{"compound": "H2 adsorbed on Si(100)-(2×1), with one NH2 and one H on each dimer, and every NH2 on the same side of the row", "system": "coverage 0.85 per nm², intact", "method": "rev-vdW-DF2//r²SCAN+rVV10", "remark": "not checked against measurements", "adsorption energy E_ads (negative = exothermic) [eV]": -0.06}